## rhombohedral Th<sub>3</sub>N<sub>4</sub> (R-3m, No. 166)
derived from the RPA on the volume (on r2SCAN's orbitals) results
volumetric thorium density ρ_Th (RPA): 9.73 g/cm³